Computed values

PBEsol predicts that BaZnAsF (space group P4/nmm) has an E_f of -1.88 eV per atom. optB86b-vdW gives the (110) face of Ti2TaAl3 intermetallic (space group Pmmm, #47) (4.6 Å film) (remark: doubtful: it includes the strain energy of another functional's geometry) a surface energy σ of 2.04 J/m2. HSE06 gives a neutral Ge antisite on the Si site (site 1 of 2) in GeSi3O8 (space group Cmmm, #65) (48-atom cell) a computed largest energy gap near the Fermi level of 5.504 eV and a computed HOMO-LUMO gap of 5.504 eV. r²SCAN gives a two-dimensional crystal of platinum disulfide (space group P-3m1, #164) (2 layers) an IP of 5.74 eV. LDA+SOC gives a two-dimensional crystal of zirconium ditelluride (space group P-3m1, #164) (2 layers) a density of states within about 0.2 eV of the Fermi energy of 0.358 states/eV per atom. r²SCAN predicts that hcp Mg (space group P63/mmc) (remark: doubtful) has a density of states within about 0.4 eV of the Fermi energy of 0.333 states/eV per atom. r²SCAN gives hafnium carbide (space group I4/mmm, #139) a density of states within about 0.4 eV of the Fermi energy of 0.124 states/eV per atom. PET-MAD-S 1.6 (machine-learned potential) predicts that Sn2PbGe3Si4 (space group Pm, #6) has a polycrystalline shear modulus in the Voigt-Reuss-Hill approximation of 31.87 GPa, an E_VRH of 81.14 GPa, a highest phonon frequency at q = 0 for the cell used in the calculation of 461.6 cm^-1, an alloy formation enthalpy from the Cm parent compounds Sn3Ge3Si4 and Pb3Ge3Si4 of -1.503 meV per atom, a Poisson's ratio (Voigt–Reuss–Hill average) of 0.273 and a longitudinal sound velocity v_l (polycrystalline) of 4.525 km/s. PBEsol predicts that the (001) face of HZO (space group P21, #4) (15.6 Å film) has a CBM depth below vacuum of 1.50 eV. PBE+D3(BJ) predicts that the (010) face of lithium carbide (LiC) (space group Immm, #71) (21.7 Å film) has a CBM depth below vacuum of 3.59 eV. PBE gives the (010) face of GeSiO4 (space group P21/c, #14) (10.9 Å film) a CBM depth below vacuum of 5.55 eV. As measured, TiSi2 (Fddd) has a work function of 4 eV (approximate mid-value of reported values). vdW-DF-cx predicts that the (001) face of C54 titanium disilicide (8.5 Å film) has a work function Φ of 3.85 eV. r²SCAN predicts that the (001) surface of FeSb2 (space group Pnnm) (4.7 Å film) (remark: doubtful: it includes the strain energy of another functional's geometry) has a surface energy σ of 1.04 J/m2. MACE-MPA-0 (machine-learned potential) predicts that barium strontium zirconium oxide (Ba2SrZr3O9) (space group P-3m1, #164) has a polycrystalline shear modulus in the Voigt-Reuss-Hill approximation of 84.45 GPa, an E_VRH of 213.7 GPa, a highest phonon frequency at q = 0 for the cell used in the calculation of 762.0 cm^-1, an alloy formation enthalpy from the Pm-3m parent compounds BaZrO3 and SrZrO3 of 1.362 meV per atom, a Poisson's ratio (Voigt–Reuss–Hill average) of 0.265 and a longitudinal sound velocity v_l (polycrystalline) of 6.822 km/s. rSCAN gives a neutral Au vacancy in Au2Bi (space group Fd-3m) (24-atom cell, Bi-rich) (remark: doubtful: it includes the strain energy of another functional's geometry) an energy of formation of 0.68 eV. HSE06@PBE predicts that the (100) face of cristobalite-type boron arsenate (9.0 Å film) has an IP of 9.80 eV.